{"compound": "LuB3O6", "space_group": "Pca21", "method": "G0W0 with the Bethe-Salpeter equation (from r2SCAN)", "energy of the lowest direct exciton by G0W0 and the Bethe-Salpeter equation [eV]": 7.74, "calculated binding energy of the exciton that the optical gap counts [eV]": 1.31}
{"compound": "LiB4CN3", "space_group": "Cmcm", "method": "r2SCAN meta-GGA", "bulk modulus [GPa]": 117}
{"compound": "ZrRhAs", "space_group": "Pnma", "method": "r2SCAN meta-GGA", "volume [Å³ per atom]": 16.5}
{"compound": "Sr2RuCu3As4", "space_group": "C222", "method": "r2SCAN meta-GGA", "remark": "the magnetic order is undecided", "largest atomic moment [μB]": 0.72, "magnetisation [T]": 0.00, "size of the spin polarisation at Fermi level [%]": 0.0, "lead of parallel spins over the best other order [meV per magnetic atom]": -6}
{"compound": "DyGa", "space_group": "Cmcm", "method": "DFT (PBE)", "density [g/cm³]": 8.03, "energy above competing phases [meV/atom]": -39, "states at Fermi level [per eV per atom]": 0.92}
{"compound": "SrCaCu4S4", "space_group": "P-3m1", "method": "r2SCAN+rVV10", "magnetic moment [μB per atom]": 0.00}
{"compound": "MnH(NH2)", "space_group": "Pma2", "method": "r2SCAN+rVV10", "largest atomic moment [μB]": 3.46, "magnetisation [T]": 0.00, "lead of parallel spins over the best other order [meV per magnetic atom]": -386}
{"compound": "YPt2B", "space_group": "P6_222", "method": "DFT (PBE)", "formation energy [eV per atom]": -1.02}